Formula; Method; Remark; Reciprocal of the frozen-ion interface capacitance per unit area [m²/F]; Additional equivalent oxide thickness (EOT) with clamped ions [Å]
niobium pentoxide (100) on iridium(111); r2SCAN+rVV10; "an idealized interface; this method failed its lab check"; -1.1; -0.4
cubic hafnium oxide (111) (distorted by relaxation) on δ-NbN(100); r2SCAN+rVV10; "an idealized interface; this method failed its lab check"; -0.2; -0.1
rhombohedral alumina(0001) on 1L-MoS2; r2SCAN+rVV10; "an idealized interface; this method failed its lab check"; 3.7; 1.3
hafnium silicate (101) on nickel disilicide (110); r2SCAN+rVV10; "an idealized interface; this method failed its lab check"; 3.2; 1.1
magnesium aluminate (110) on iridium oxide (100); r2SCAN+rVV10; "an idealized interface; this method failed its lab check"; 0.4; 0.1
calcium zirconate (001) on niobium(110); r2SCAN+rVV10; "an idealized interface; this method failed its lab check"; -3.5; -1.2
Fm-3m MgO(100) on Fm-3m HfN(100); r2SCAN+rVV10; "an idealized interface; this method failed its lab check"; 2.3; 0.8
strontium titanate (100) (distorted by relaxation) on SRO(010); r2SCAN+rVV10; "an idealized interface; this method failed its lab check"; -0.1; 0.0